r2SCAN+rVV10 gives VNdO3 in Pm-3m (at a pressure of 6 GPa) a D(E) averaged from about 0.2 eV below to about 0.2 eV above EF of 1.387 states/eV per atom, a spin polarization near EF of 98.65 % and a maximum site-projected spin moment of 3.087 μ_B.
GGA-PBE gives a sheet of In2SeS (+1% biaxial strain in its plane) an average nearest-neighbor distance of 2.621 angstrom, a thickness t measured between outermost atomic centres of 5.232 angstrom, a smallest first-neighbour distance of indium of 2.578 angstrom and a distance from indium to the furthest atom in its first coordination sphere of 2.819 angstrom.
r²SCAN predicts that Cr2NaF7 in C2/c has a total magnetic moment per atom of 0.00 μ_B/atom.
GGA-PBEsol predicts that Nowotny–Juza lithium zinc phosphide has a lowest optical phonon frequency at Γ (imaginary shown as negative) of 235.6 cm^-1, a mean electronic dielectric constant ε∞ of 9.991, a direction-averaged n(0) of 3.161 and an extraordinary minus ordinary refractive index of 0.000.
PBE+rVV10L predicts that Mo3TiSe4Te4 in P3m1 (under biaxial strain of -2% in the (0001) plane) has a calculated band gap of 0.00 eV.
GGA-PBE predicts that a 2D sheet of ordered W0.5Mo0.5O3 (biaxial strain ε∥ = +1.5%) has an average nearest-neighbor distance of 1.777 angstrom, a thickness t measured between outermost atomic centres of 6.289 angstrom and a smallest first-neighbour distance of oxygen of 1.671 angstrom.
Measurements on Be12Pt (I4/mmm) find a = 7.237, c = 4.252 Å (ThMn12 type) and a density of 4.521 g/cm³ (X-ray density). GGA-PBE predicts that Be12Pt in I4/mmm has a cell parameter a of 7.244 angstrom, a length of lattice vector c of 4.184 angstrom, a theoretical density of 4.587 g/cm^3, an average nearest-neighbor distance of 2.159 angstrom, a smallest first-neighbour distance of beryllium of 2.092 angstrom and a distance from beryllium to the furthest atom in its first coordination sphere of 2.604 angstrom.
GGA-PBE predicts that PtSnZr2S8 in C2/m (under biaxial strain of +1.2% in the (100) plane) has an atomic volume of 23.5 Å3/atom.